Within r²SCAN, Sc2Zn3Ga [Fmmm, orthorhombic] is found to have a ρλ figure of merit along the worst transport axis of 17.4 ×10⁻¹⁶ Ω m² and a transport spin polarization of 2 %.

CoRhP [P4/nmm, tetragonal] was studied in r²SCAN, where its ρλ figure of merit along the worst transport axis equals 26.4 ×10⁻¹⁶ Ω m².

SrLa2Co3O9 [P-1, triclinic] was studied in r2SCAN+U, where its ρλ figure of merit along the worst transport axis equals 54.5 ×10⁻¹⁶ Ω m² and its transport spin polarization equals 100 %.

Within r²SCAN, LaAs2 [I4_1/amd, tetragonal] is found to have a ρλ figure of merit along the worst transport axis of 213 ×10⁻¹⁶ Ω m².

W4Al17 [C2/c, monoclinic] was studied in r²SCAN, where its ρλ figure of merit along the worst transport axis equals 68.3 ×10⁻¹⁶ Ω m².

Within r²SCAN, Fe2Co3Pt [P-1, triclinic] is found to have a ρλ figure of merit along the worst transport axis of 12.2 ×10⁻¹⁶ Ω m² and a transport spin polarization of 69 %.

CaNiGe [I4_1md, tetragonal] was studied in r²SCAN, where its ρλ figure of merit along the worst transport axis equals 26.0 ×10⁻¹⁶ Ω m².

Sc3Au2Ga3 [Cmcm] was studied in r²SCAN, where its ρλ figure of merit along the worst transport axis equals 31.4 ×10⁻¹⁶ Ω m².

Ni2Ir [C2/m] was studied in r²SCAN, where its ρλ figure of merit along the worst transport axis equals 14.9 ×10⁻¹⁶ Ω m² and its transport spin polarization equals 24 %.

Within r2SCAN+rVV10, BaGaAs [C2/m, monoclinic] is found to have a ρλ figure of merit along the worst transport axis of 122 ×10⁻¹⁶ Ω m².

Within r²SCAN, UAl2Si [P4/mmm, tetragonal] is found to have a ρλ figure of merit along the worst transport axis of 14.6 ×10⁻¹⁶ Ω m².

Sc6RhIr5 [Cmmm, orthorhombic] was studied in r²SCAN, where its ρλ figure of merit along the worst transport axis equals 29.7 ×10⁻¹⁶ Ω m².

Mg2Ag3Ga [P2/m] was studied in r²SCAN, where its ρλ figure of merit along the worst transport axis equals 13.9 ×10⁻¹⁶ Ω m².

Within r²SCAN, Y2Cu3Zn4Al [P-4m2] is found to have a ρλ figure of merit along the worst transport axis of 18.7 ×10⁻¹⁶ Ω m².

Within r²SCAN, TiNb3Al4 [Pmn21] is found to have a ρλ figure of merit along the worst transport axis of 37.6 ×10⁻¹⁶ Ω m².

Ta4C2PS [P-6m2, hexagonal] was studied in r²SCAN, where its ρλ figure of merit along the worst transport axis equals 26.7 ×10⁻¹⁶ Ω m².